Simulation summary

Formula & Symmetry & Method & Bulk modulus [GPa] \\
\hline
MnFe$_3$ & P6$_3$/mmc, hexagonal & SevenNet-0 (machine-learned potential) & 130 \\
VZn$_2$CdGa$_3$ & C2/m, monoclinic & HSEsol & 104 \\